Computed values

niobium vanadium oxide (NbV2O6) (P1) | r2SCAN+U | √⟨u_a²⟩ of Nb at 298 K: 0.060 Å | Nb rms displacement from equilibrium along b, ⟨u_b²⟩^(1/2), at 298 K: 0.063 Å | rms displacement of Nb along c at 298 K: 0.053 Å | √⟨u_a²⟩ of V at 298 K: 0.057 Å | V rms displacement from equilibrium along b, ⟨u_b²⟩^(1/2), at 298 K: 0.059 Å | rms displacement of V along c at 298 K: 0.063 Å
NiGaS2 (I212121) | r²SCAN | √⟨u_a²⟩ of Ni at 298 K: 0.113 Å | Ni rms displacement from equilibrium along b, ⟨u_b²⟩^(1/2), at 298 K: 0.095 Å | rms displacement of Ni along c at 298 K: 0.109 Å | √⟨u_a²⟩ of Ga at 298 K: 0.093 Å | Ga rms displacement from equilibrium along b, ⟨u_b²⟩^(1/2), at 298 K: 0.095 Å | rms displacement of Ga along c at 298 K: 0.093 Å
strontium gallium aluminum selenide (Sr2GaAlSe5) (Cmc2_1) | r2SCAN+rVV10 | √⟨u_a²⟩ of Al at 298 K: 0.102 Å | Al rms displacement from equilibrium along b, ⟨u_b²⟩^(1/2), at 298 K: 0.111 Å | rms displacement of Al along c at 298 K: 0.112 Å | √⟨u_a²⟩ of Se at 298 K: 0.104 Å | Se rms displacement from equilibrium along b, ⟨u_b²⟩^(1/2), at 298 K: 0.108 Å | rms displacement of Se along c at 298 K: 0.100 Å
Ag2GeMgO4 (I-4) | r²SCAN | rms displacement of Ag along c at 298 K: 0.220 Å | rms displacement of Ag perpendicular to c at 298 K: 0.145 Å | rms displacement of Mg along c at 298 K: 0.112 Å | rms displacement of Mg perpendicular to c at 298 K: 0.109 Å | rms displacement of Ge along c at 298 K: 0.107 Å | rms displacement of Ge perpendicular to c at 298 K: 0.098 Å
cobalt zirconium sulfide (CoZr2S4) (Cm) | r²SCAN | √⟨u_a²⟩ of Co at 298 K: 0.085 Å | Co rms displacement from equilibrium along b, ⟨u_b²⟩^(1/2), at 298 K: 0.094 Å | rms displacement of Co along c at 298 K: 0.085 Å | √⟨u_a²⟩ of Zr at 298 K: 0.084 Å | Zr rms displacement from equilibrium along b, ⟨u_b²⟩^(1/2), at 298 K: 0.076 Å | rms displacement of Zr along c at 298 K: 0.075 Å
CuP3Si2 (Imm2) | r²SCAN | √⟨u_a²⟩ of P at 298 K: 0.079 Å | P rms displacement from equilibrium along b, ⟨u_b²⟩^(1/2), at 298 K: 0.074 Å | rms displacement of P along c at 298 K: 0.076 Å
Cu2S2Se2SiZn (C2) | r²SCAN | √⟨u_a²⟩ of S at 298 K: 0.087 Å | S rms displacement from equilibrium along b, ⟨u_b²⟩^(1/2), at 298 K: 0.091 Å | rms displacement of S along c at 298 K: 0.091 Å
calcium bismuth titanium oxide (CaBi2TiO6) (R3) | r²SCAN | rms displacement of Ca along c at 298 K: 0.089 Å | rms displacement of Ca perpendicular to c at 298 K: 0.094 Å | rms displacement of Bi along c at 298 K: 0.090 Å | rms displacement of Bi perpendicular to c at 298 K: 0.102 Å | rms displacement of Ti along c at 298 K: 0.086 Å | rms displacement of Ti perpendicular to c at 298 K: 0.078 Å
Mg2P2Se6 (C2/m) | r2SCAN+rVV10 | √⟨u_a²⟩ of Se at 298 K: 0.104 Å | Se rms displacement from equilibrium along b, ⟨u_b²⟩^(1/2), at 298 K: 0.105 Å | rms displacement of Se along c at 298 K: 0.120 Å
HfP2S6 (R3) | r2SCAN+rVV10 | rms displacement of Hf along c at 298 K: 0.116 Å | rms displacement of Hf perpendicular to c at 298 K: 0.090 Å | rms displacement of P along c at 298 K: 0.103 Å | rms displacement of P perpendicular to c at 298 K: 0.093 Å | rms displacement of S along c at 298 K: 0.123 Å | rms displacement of S perpendicular to c at 298 K: 0.110 Å
copper gold fluoride (CuAuF6) (P2_1/c) | r²SCAN | √⟨u_a²⟩ of Cu at 298 K: 0.080 Å | Cu rms displacement from equilibrium along b, ⟨u_b²⟩^(1/2), at 298 K: 0.078 Å | rms displacement of Cu along c at 298 K: 0.081 Å | √⟨u_a²⟩ of Au at 298 K: 0.077 Å | Au rms displacement from equilibrium along b, ⟨u_b²⟩^(1/2), at 298 K: 0.076 Å | rms displacement of Au along c at 298 K: 0.078 Å
InSSb (Cm) | r2SCAN+rVV10 | √⟨u_a²⟩ of S at 298 K: 0.145 Å | S rms displacement from equilibrium along b, ⟨u_b²⟩^(1/2), at 298 K: 0.105 Å | rms displacement of S along c at 298 K: 0.133 Å
O7TeThW (P2_1/c) | r²SCAN | √⟨u_a²⟩ of Th at 298 K: 0.060 Å | Th rms displacement from equilibrium along b, ⟨u_b²⟩^(1/2), at 298 K: 0.075 Å | rms displacement of Th along c at 298 K: 0.081 Å | √⟨u_a²⟩ of W at 298 K: 0.076 Å | W rms displacement from equilibrium along b, ⟨u_b²⟩^(1/2), at 298 K: 0.065 Å | rms displacement of W along c at 298 K: 0.063 Å
Cd2PSb3Sn2 (C2) | r2SCAN+rVV10 | √⟨u_a²⟩ of Sb at 298 K: 0.124 Å | Sb rms displacement from equilibrium along b, ⟨u_b²⟩^(1/2), at 298 K: 0.118 Å | rms displacement of Sb along c at 298 K: 0.118 Å | √⟨u_a²⟩ of P at 298 K: 0.109 Å | P rms displacement from equilibrium along b, ⟨u_b²⟩^(1/2), at 298 K: 0.114 Å | rms displacement of P along c at 298 K: 0.115 Å
BaGe2O7Zr (C2) | r²SCAN | √⟨u_a²⟩ of Ba at 298 K: 0.085 Å | Ba rms displacement from equilibrium along b, ⟨u_b²⟩^(1/2), at 298 K: 0.078 Å | rms displacement of Ba along c at 298 K: 0.110 Å | √⟨u_a²⟩ of Zr at 298 K: 0.062 Å | Zr rms displacement from equilibrium along b, ⟨u_b²⟩^(1/2), at 298 K: 0.066 Å | rms displacement of Zr along c at 298 K: 0.067 Å
zinc beryllium selenide (ZnBeSe2) (Cm) | r²SCAN | √⟨u_a²⟩ of Se at 298 K: 0.084 Å | Se rms displacement from equilibrium along b, ⟨u_b²⟩^(1/2), at 298 K: 0.086 Å | rms displacement of Se along c at 298 K: 0.084 Å